DFT results

r²SCAN predicts that AgY$_3$O$_6$ (P2/m) has an average distance from the Y site to the atoms in its nearest-neighbour shell of 2.338 angstrom.